DFT results

PBE gives Cd substituting for In in a sheet of InGaSe2 (1 in 9) (remark: doubtful) a net spin magnetic moment per cell of 0.500 μ_B and a max. atomic spin moment m_s of 0.053 μ_B.
PBE gives vanadium replacing titanium in ordered Hf0.5Ti0.5H2 (R-3m) (1 in every 4 substituted) an electronic DOS in a window of about ±0.4 eV centered on the Fermi energy of 0.439 states/eV per atom.
PET-OMat-S (machine-learned potential) predicts that InVC2 (P63mc) has a cell volume per atom of 14 A^3/atom.
MACE-MPA-0 (machine-learned potential) predicts that a (101)-oriented CuAl2-type Zr2Rh surface (t_film = 8.4 Å) has a surface energy per unit area of 1.6 J/m².
BLYP gives the lead tin selenide Pb4SnSe5 (R-3m) (remark: doubtful: the gap is so narrow that the bands may be crossed or inverted) a calculated band gap of 0.1 eV.
PBE predicts that a (101)-oriented surface of barium manganese antimonide BaMn2Sb2 (I4/mmm) (t_film = 8.4 Å) (remark: not the ground state) has an electronic DOS in a window of about ±0.2 eV centered on the Fermi energy of 0.638 states/eV per atom, a DOS spin polarization near E_F of 2.28 % and a max. atomic spin moment m_s of 2.550 μ_B.
PBE predicts that a (001)-oriented monoclinic zirconium dioxide surface (P2_1/c) (t_film = 10.4 Å) has a CBM depth below vacuum of 3.4 eV. In the lab, ZrO2 (phase not stated) shows an electron affinity of 2.5 eV.
PBEsol predicts that a (010)-oriented surface of magnesium tin oxide MgSnO2 (P2_1/m) (t_film = 7.0 Å) has a surface energy per unit area of 0.8 J/m².
PBE predicts that Cu substituting for Mg in MgSnSSe (R3m) (1 in 7) (remark: doubtful: it includes the strain energy of another functional's geometry) has an energy of substitution of 2.6 eV.
PET-OMAD-S (machine-learned potential) gives a (010)-oriented WMoGe2Si2 surface (Cmmm) (t_film = 12.1 Å) a surface energy per unit area of 1.9 J/m².
PBE predicts that Pb4SnGe (P4/mmm) has an electronic DOS in a window of about ±0.4 eV centered on the Fermi energy of 0.430 states/eV per atom.
PBE predicts that a (001)-oriented orthorhombic perovskite SZO surface (Pnma) (t_film = 8.6 Å) (remark: doubtful: it includes the strain energy of another functional's geometry) has a surface energy per unit area of 1.2 J/m².
SevenNet-l3i5 (machine-learned potential) predicts that ordered GaP0.8As0.2 (Cm) has a lowest optical-branch frequency at the BZ center (negative for an imaginary mode) of 76.13 cm⁻¹.
r2SCAN+rVV10 predicts that a (110)-oriented TiZrCN surface (P4/mmm) (t_film = 11.2 Å) has an electronic DOS in a window of about ±0.2 eV centered on the Fermi energy of 0.354 states/eV per atom.
LDA gives Ga3AlN2P2 (Cmm2) a Θ_D (elastic) of 521.0 K.
LDA predicts that arsenic replacing phosphorus (AsP) (site 3 of 3) in strontium copper phosphide Sr2Cu6P5 (I4/mmm) (10% As substitution) has an electronic DOS in a window of about ±0.4 eV centered on the Fermi energy of 0.212 states/eV per atom.